Simulation summary

According to r2SCAN, an isolated Hg impurity in Co<sub>7</sub>Fe [Fm-3m, No. 225] has a dissolution energy of mercury of 1.89 eV, a Hg dissolution enthalpy under solute-saturated conditions of 1.89 eV and a Hg solute misfit volume ΔV of 8.6 Å3.